Computed values

Crystal & Space group & System & Theory & Remark & Result & experiment \\
\hline
V3CP & Cmcm & +0.5% biaxial strain parallel to (001) & EV93 & - & electronic DOS in a window of about ±0.2 eV centered on the Fermi energy 0.740 states/eV per atom & - \\
MnIn12 & Im-3 & - & DFT (r2SCAN) & - & density 7.311 g/cm^3; mean nearest-neighbor separation 3.118 Å; length of lattice vector a 8.666 Å; mean distance between the indium site and the 11 closest atoms 3.237 Å & - \\
SrPdTe & I41md & - & PET-OMat-S (machine-learned potential) & - & B_0 50 GPa & - \\
Ba2TiRuO6 & P4/mmm & - & DFT (PBEsol) & - & formation enthalpy -2.6 eV per atom & - \\
orthorhombic Bi2Se3 & Pnma & -1.5% biaxial strain parallel to (001) & DFT (r2SCAN) & - & electron band mass 0.29 m0 & unstrained Bi2Se3 (trigonal, R-3m): electron mass 0.15 m_e (density-of-states) \\
PbHgZnTe3 & I4mm & - & DFT (r2SCAN) & - & formation enthalpy -0.2 eV per atom & - \\
Zn2SSe & P-4m2 & - & Stillinger-Weber (force field) & - & total energy with respect to the Cm structure -0.480 meV per atom & - \\
hexagonal W2N3 & - & at a pressure of 6 GPa & HSE06+D3(BJ) & - & volume 10 Å³/atom & - \\
HfZr2VN4 & Cm & uniaxially strained by +0.75% along [100] & PET-OMat-S (machine-learned potential) & - & strain energy 0.584 meV per atom; σ_uniaxial (tensile > 0) 2.213 GPa & - \\
In6AlGaAs8 & Amm2 & - & DFT (r2SCAN) & - & reciprocal of the direction-averaged inverse hole effective mass 0.077 m0 & - \\
Zr4SnC2Sb & P-6m2 & - & PET-OMat-S (machine-learned potential) & - & C44 83.92 GPa; isotropic Poisson ratio (VRH) 0.269; aggregate compressional wave velocity V_P 5.525 km/s; speed of sound (shear waves, polycrystal) 3.105 km/s; Debye temperature derived from elastic moduli 391.5 K & - \\
BaMoS4 & I4_1/a & - & DFT (r2SCAN) & - & electron band mass 1.21 m0 & - \\
Cs2CdSnTeSe3 & Cmc2_1 & - & DFT (r2SCAN) & doubtful & electron band mass 0.65 m0 & - \\
Mn3As & Pm-3n & - & MS-PBEl & doubtful & volume 12 Å³/atom & - \\
Ti3Nb2V2N7 & R3m & +0.75% biaxial strain parallel to (0001) & DFT (r2SCAN) & - & length of lattice vector a 3.020 Å; c-axis length 51.54 Å; density 6.476 g/cm^3; mean nearest-neighbor separation 2.114 Å; shortest V nearest-neighbour distance 2.079 Å; largest V–ligand distance in the first coordination shell 2.096 Å & - \\
CaCuOSe & P4/nmm & - & DFT (LDA) & - & electronic DOS in a window of about ±0.2 eV centered on the Fermi energy 0.865 states/eV per atom & - \\